Compound & Case & Method & Remark & Ea(molecular desorption, 250 °C) in the Arrhenius rate law [eV] & Base-10 logarithm of the rate constant for desorption of the intact molecule in s⁻¹ at 150 °C & Base-10 logarithm of the rate constant for desorption of the intact molecule in s⁻¹ at 250 °C & Base-10 logarithm of the rate constant for desorption of the intact molecule in s⁻¹ at 350 °C \\
\hline
amorphous SiO2 with 4.1 OH per nm² & tricarbonyl(cycloheptatriene)molybdenum adsorbed on a full inhibitor layer of (dimethylamino)trimethylsilane (bound by SiMe3(NMe2) + H* → SiC3H9* + C2H7N; 2.8 per nm²), less one molecule per cell,, 1.45 nm² cell & transition-state theory on optB88-vdW//r2SCAN+rVV10 & not checked against measurements; one patch of a glass that a learned potential made; the slab has a lower form; with estimated vibrations & 0.89 & 7.4 & 9.4 & 10.8 \\